Within GGA-PBEsol, polar orthorhombic (Pca21) HfO2 with Lu on 12.5% of the cation sites and Nb on 12.5% of the cation sites (stress-free, one quasi-random Hf24Lu4Nb4O64 cell, uniform polarization reversal with oxygen crossing the cation planes, through Pbcm) (remark: the same calculation in r2SCAN+rVV10 missed its lab check; real films switch at far lower fields) is found to have an E$_c$,int from the path's maximum slope, forward direction of 17.5 MV/cm and a theoretical intrinsic coercivity from the steepest slope of the polarization-reversal path, backward of 18.0 MV/cm.
Within GGA-PBEsol, wurtzite Al$_{0.75}$Sc$_{0.25}$N alloyed with Gd at 12.5% of the cation sites (stress-free, one quasi-random Al30Sc12Gd6N48 cell, uniform polarization reversal through the layered hexagonal structure) (remark: the same calculation in r2SCAN+rVV10 missed its lab check; real films switch at far lower fields) is found to have an E$_c$,int from the path's maximum slope, forward direction of 12.6 MV/cm and a theoretical intrinsic coercivity from the steepest slope of the polarization-reversal path, backward of 13.0 MV/cm.
wurtzite AlN alloyed with B at 16.7% of the cation sites ((0001) film at +1% biaxial strain, one quasi-random Al40B8N48 cell, uniform polarization reversal through the layered hexagonal structure) was studied in LDA (remark: the same calculation in r2SCAN+rVV10 missed its lab check; real films switch at far lower fields), where its E$_c$,int from the path's maximum slope, forward direction equals 34.7 MV/cm and its theoretical intrinsic coercivity from the steepest slope of the polarization-reversal path, backward equals 34.4 MV/cm.
Within r²SCAN+rVV10, polar orthorhombic Hf$_{0.5}$Zr$_{0.5}$O$_2$ (space group 29) with a cation-site Ge fraction of 6.25% ((001) film at +1% biaxial strain, one quasi-random Hf15Zr15Ge2O64 cell, uniform polarization reversal with the polar and spacer layers swapping roles) (remark: this method missed its lab check; the path passes a structure below both polar states; real films switch at far lower fields) is found to have an E$_c$,int from the path's maximum slope, forward direction of 18.5 MV/cm and a theoretical intrinsic coercivity from the steepest slope of the polarization-reversal path, backward of 19.9 MV/cm.